Q: What does r2SCAN give for the (10-10) surface of La3AuSiS7 (space group P63) (ending in half a plane of Au over S)?
A: The theoretical E_g(surface) is 1.99 eV.

Task: estimate the r2SCAN result for the (010) surface of Sr2SnS5 (space group P21212) (ending in S over SrS).
Answer: mean tensile surface stress (τ_11 + τ_22)/2 0.0 N/m

Q: What does r²SCAN+rVV10 give for a random alloy of Sr1.476Ca1.524SnO (space group Pm-3m)?
A: The ΔE_mix is 20.2 meV/atom, the regular solution parameter Ω is 0.135 eV per shared site, the crystal density is 4.41 g/cm³ and the excess volume relative to Vegard's law is 0.5 %.

Q: What does r²SCAN with HSE06 band edges give for a native scandium interstitial in scandium carbodiimide (space group R-3c) (remark: further charges may be stable)?
A: The ε(1−/3−) − E_v is 3.89 eV and the E_c − ε(1−/3−) is 0.77 eV.

Task: estimate the r²SCAN+rVV10 with HSE06 band edges result for an iodine-on-tellurium substitution in hexagonal gallium(II) telluride (space group P6_3/mmc) (remark: further charges may be stable).
Answer: ZPL energy for hole capture by the -1 charge state 0.59 eV, lattice relaxation energy for hole capture by the -1 charge state 0.44 eV, mean phonon energy ħω for hole capture at q = -1 12 meV, lower-bound Huang-Rhys factor for capture of a hole by the defect with charge -1 35.1 and classical barrier for nonradiative hole capture in charge state -1 0.01 eV

Task: estimate the DD-RSH-CAM result for a hydrogen interstitial defect in ordered In0.5Ga1.5O3 (space group Cm) (remark: The perfect crystal gains by a distortion that a defect or a carrier set off in another calculation, so it is probably unstable at 0 K, and these numbers are for the undistorted form).
Answer: ε(1+/0) − E_v 4.66 eV and E_c − ε(1+/0) 0.02 eV

Q: What does r2SCAN give for anhydrous sodium sulfate-V(010) surface (top layer 2 O, then Na, from the bulk band edges)?
A: The ionisation energy is 7.47 eV.

Task: estimate the r2SCAN result for a random alloy of Sc0.25Mg0.75Pd3 (space group Pm-3m).
Answer: mean atomic volume 15.3 A^3/atom

Task: estimate the r2SCAN result for NbCrP (space group Pnma).
Answer: mean atomic volume 13.6 A^3/atom

Q: What does r2SCAN give for CuSi2Zr(102) surface (space group P4/nmm) (top layer CuSi, then Zr)?
A: The specific surface energy is 1.72 J/m2.

Task: estimate the r2SCAN result for CaO10V4(011) surface (space group Aem2) (top layer 5 O, then 2 V).
Answer: workfunction 4.89 eV

Task: estimate the r2SCAN result for La2NiRhZn4(001) surface (space group Amm2) (top layer La, then 2 Zn and Rh).
Answer: workfunction 2.57 eV

Q: What does r2SCAN give for Mn3NSn antiperovskite(111) surface (top layer Mn3Sn, then N and, on the other side, top layer N, then Mn3Sn)?
A: The average surface formation energy is 1.13 J/m2 and the mean surface stress (f_xx + f_yy)/2 (tension positive) is 1.0 N/m.

Task: estimate the r²SCAN+rVV10 result for S3V (space group P2_1/m).
Answer: ΔE_f -0.72 eV/atom

Task: estimate the HSE06 result for the magnesium–oxygen complex (Mg(Ga)–O(As)) in ZB gallium(III) arsenide.
Answer: ε(0/1−) − E_v 1.24 eV, E_c − ε(0/1−) 0.11 eV, ε(1−/2−) − E_v 1.26 eV and E_c − ε(1−/2−) 0.09 eV

Task: estimate the r²SCAN with HSE06 band edges result for a missing silicon atom in Al2BeN4Si (space group I-42m).
Answer: ZPL (e⁻ capture at q = +2) 2.57 eV, relaxation energy for electron capture in charge state +2 0.91 eV, average vibrational quantum for electron capture by a centre of charge +2 66 meV, Huang–Rhys factor (lower bound) for electron capture in the +2 charge state 13.7, classical barrier for nonradiative electron capture in the +2 charge state 0.76 eV and photoluminescence peak energy for radiative recombination of a conduction-band electron with the defect in charge state +2 1.66 eV

Q: What does r²SCAN+rVV10 with HSE06 band edges give for a missing arsenic atom in ordered InAs0.25P0.75 (space group P-43m) (remark: further charges may be stable)?
A: The emission linewidth at room temperature for hole capture by the -1 charge state is 0.28 eV.

Q: What does r2SCAN give for Cu on Zn's site next to F on O's site in wurtzite ZnO (space group P63mc)?
A: The ε(1+/0) − E_v is 1.08 eV.

Task: estimate the r²SCAN+rVV10 result for neptunium(III) iodide(010) surface (space group Cmcm) (top layer I, then 2 I).
Answer: specific surface energy 0.13 J/m2

Q: What does r2SCAN give for CuInNd(11-21) surface (space group P-62m) (top layer a half-occupied layer of CuIn, then 2 Cu)?
A: The workfunction is 3.57 eV.

Q: What does r2SCAN give for Ni5O6(131) surface (space group C2/m) (top layer O, then Ni5O4, from the bulk band edges)?
A: The CBM depth below vacuum is 4.92 eV.

Q: What does r2SCAN give for BiIrO8Sc2(100) surface (space group Cmmm) (top layer O, then O)?
A: The sphere-integrated magnetic moment of the topmost iridium atoms is 0.38 μB.

Task: estimate the r²SCAN+rVV10 result for Ni5AlSe2 (space group I4/mmm).
Answer: energy cost of exfoliation per unit area (ΔE_exf) 26.9 meV/Å^2, layer exfoliation energy (ΔE_exf) 42 meV/atom, monolayer density of states at the Fermi level 0.34 per eV per atom, work function of the layer 4.96 eV and layer thickness z_max − z_min from atomic coordinates 6.49 Å

Task: estimate the r²SCAN+U result for a neutral missing tin atom in MoO6Sn2 (space group P4_2/mnm) (at the Sn-rich extreme).
Answer: total moment difference (final − initial) 2 μB

Q: What does r2SCAN give for the (100) surface of GaAl3As4 (space group P-43m) (ending in Ga (out of GaAl) over 2 As, from the bulk band edges)?
A: The CBM depth below vacuum is 3.73 eV.

Task: estimate the r2SCAN result for As6O24SrZr4(0001) surface (space group R-3) (top layer Zr, then 3 O and 3 O).
Answer: outward relaxation of surface Zr atoms relative to the slab center -0.60 Å

Task: estimate the r²SCAN with HSE06 band edges result for a fluorine-on-oxygen substitution in O24P6Ti3W (space group R3) (9b site (0.02, 0.82, 0.05)) (remark: further charges may be stable).
Answer: ZPL energy for hole capture by the 0 charge state 2.83 eV, lattice relaxation energy for hole capture by the 0 charge state 0.80 eV, mean phonon energy ħω for hole capture at q = 0 115 meV, lower-bound Huang-Rhys factor for capture of a hole by the defect with charge 0 6.9, classical barrier for nonradiative hole capture in charge state 0 1.30 eV and peak emission energy E_em for hole capture at charge 0 (if radiative) 2.03 eV

Task: estimate the r2SCAN result for Ca2N2Zn (space group I4/mmm).
Answer: closest Zn–N contact distance 1.82 Å and closest Ca–N contact distance 2.39 Å

Q: What does HSE06 give for the yttrium–fluorine complex (Y(Hf)–F(i)) in monoclinic hafnium dioxide (remark: Y_Hf–F_i(+1) can rearrange into a lower defect; Y_Hf–F_i(+1) is lower with its parts further apart; the host may rearrange around Y_Hf–F_i(+1); a lower state of Y_Hf–F_i(+1) may be missing; Y_Hf–F_i can rearrange into a lower defect; F_i(+1) can rearrange into a lower defect; F_i can rearrange into a lower defect)?
A: The E_b (energy cost of separating the pair) for Y(Hf)^{×} + F(i)^{•} → (Y(Hf)–F(i))^{•} is 0.88 eV.

Task: estimate the r2SCAN result for H-phase AlNTi2(10-10) surface (top layer 2 N, then Ti2Al).
Answer: workfunction 4.76 eV

Task: estimate the HSE06 result for GdNaO2(001) surface (space group I4_1/amd) (top layer O, then NaGd, from the bulk band edges).
Answer: ionisation energy 5.27 eV

Q: What does HSE06 give for O vacancy in Y3O4Br (space group Cmcm) (site 4c at 0 0.57 0.25)?
A: The ε(2+/1+) − E_v is 3.03 eV, the E_c − ε(2+/1+) is 2.75 eV, the ε(1+/0) − E_v is 4.19 eV and the E_c − ε(1+/0) is 1.58 eV.